compound	space group	functional	remark	mixing energy relative to Sn2Bi2Te5 and Sn2Bi2S5 in the Cm structure [meV atom⁻¹]
Sn2Bi2Te2S3	Cm	r2SCAN+SOC	doubtful: the cell and its end members may not have kept one structure	25.80